formula  system  theory  density of states within about 0.2 eV of the Fermi level [states/eV per atom]
4Ha-tantalum(IV) selenide  2D slab, 2 layers  rev-vdW-DF2  0.814